| Formula | Space group | Case | Theory | Remark | Result |
|---|---|---|---|---|---|
| AlN | - | N vacancy hopping, wurtzite, +3 charge state | hybrid DFT (HSE06) | not checked against measurements | hopping barrier ΔE_m for the shortest site-to-site jump (3.07 Å) 3.05 eV |
| ZnSe | F-43m | B migration by the interstitial mechanism, zinc-blende, charge +3 | DFT (r2SCAN) | - | migration barrier for 3D diffusion 1.06 eV |
| GaN | - | Va_N-mediated O_N diffusion, wurtzite, +2 charge state | RPA+ on r²SCAN's orbitals | The guest and the vacancy have formal charges of one sign, so they may repel, and be kept together only by the definition; this method missed its lab check | (0 0 1) in-plane migration barrier 4.13 eV |
| SiC | - | migration of the F interstitial, 4H, +1 charge state | CCSD(T) embedded in RPA+ | The region's orbitals weren't clearly set apart from the rest in both structures, so the two regions may not be alike; this method missed its lab check | (0 0 1) in-plane migration barrier 1.76 eV |
| Al2O3 | - | Pd migration by the interstitial mechanism, corundum, charge +2, unpaired electrons: 2 | hybrid DFT (HSE06) | If the spin changes on the way, to 0 unpaired electrons, the barrier in r2SCAN could be as low as 2.42 eV; If the spin changes on the way, to 0 unpaired electrons, the barrier in HSE06 could be as low as 2.41 eV; this method missed its lab check | activation energy for 3D migration 2.99 eV |
| HfO2 | - | migration of the F interstitial, monoclinic, -1 charge state | hybrid DFT (HSE06) | this method missed its lab check | (1 0 0) in-plane migration barrier 1.48 eV |
| BN | - | migration of the Ge interstitial, zinc-blende, neutral | RPA+ on HSE06's orbitals | this method missed its lab check | activation energy for 3D migration 6.16 eV |
| Si2N2O | - | migration of the Mg interstitial, orthorhombic, +2 charge state | hybrid DFT (HSE06) | this method missed its lab check | migration energy E_m parallel to [0 0 1] 0.58 eV |
| ZnTe | F-43m, No. 216 | migration of the Ta interstitial, zinc-blende, +1 charge state, unpaired electrons: 2 | DFT (r2SCAN) | The search reached its limit of time before it had tried every likely hop, so a lower path is likelier than usual | migration barrier for 3D diffusion 1.34 eV |
| MgO | Fm-3m, No. 225 | migration of the Au interstitial, rock-salt, +1 charge state | hybrid DFT (HSE06) | - | migration barrier for 3D diffusion 0.38 eV |
| Si | - | migration of the W interstitial, diamond-cubic, +1 charge state, unpaired electrons: 1 | DFT (r2SCAN) | If the spin changes on the way, to 3 unpaired electrons, the barrier in r2SCAN could be as low as 2.05 eV; If the spin changes on the way, to 3 unpaired electrons, the barrier in HSE06 could be as low as 1.92 eV | activation energy for 3D migration 2.16 eV |
| BAs | - | migration of the Pt interstitial, zinc-blende, neutral | RPA+ on r²SCAN's orbitals | this method missed its lab check | activation energy for 3D migration 1.01 eV |
| Al5Y3O12 | - | migration of the Na interstitial, garnet, +1 charge state | RPA+ on r²SCAN's orbitals | this method missed its lab check | migration energy E_m parallel to [1 -1 1] 0.42 eV |
| ErCsS2 | P6_3/mmc, No. 194 | Cs vacancy hopping, ion charge: 1, path: the easiest | HSE06 on a learned potential's paths | - | migration barrier 0.48 eV |
| ZrO2 | - | Va_Zr-mediated Al_Zr diffusion, monoclinic, -5 charge state | hybrid DFT (HSE06) | The guest and the vacancy have formal charges of one sign, so they may repel, and be kept together only by the definition; this method missed its lab check | migration energy E_m parallel to [0 0 1] 2.05 eV |
| SnO2 | - | Ti migration by the vacancy mechanism, rutile, on Sn's site, paired with a vacancy of Sn, charge -4 | RPA+ on r²SCAN's orbitals | this method missed its lab check | migration energy E_m parallel to [0 0 1] 3.30 eV |
| TiO2 | - | migration of the He interstitial, anatase, neutral | RPA+ on HSE06's orbitals | this method missed its lab check | activation energy for 3D migration 0.21 eV |
| Ba2ZrS4 | I4/mmm | Ba migration by the vacancy mechanism, charge: 2, path: the easiest | HSE06 on a learned potential's paths | - | migration barrier 0.80 eV |